Computed values

[GGA-PBEsol] WNb2O6 (C222): N(E) within ~0.2 eV of EF = 0.700 states/eV per atom
[HSE12] Ti4Mo3 (Cm), +2% biaxial strain in the (010) plane, other dimensions held: N(E) within ~0.2 eV of EF = 0.695 states/eV per atom
[TM] NiAuPd3In (P-6m2) (remark: doubtful: the average over energy may be far from the value at the Fermi level itself, and can even change the other way): N(E) within ~0.2 eV of EF = 0.458 states/eV per atom
[r²SCAN] PtPdSi2 (P2_1/m), +3.6% biaxial strain in the (010) plane, other dimensions held: N(E) within ~0.2 eV of EF = 0.264 states/eV per atom, mean in-plane stress (negative in compression) = 11.44 GPa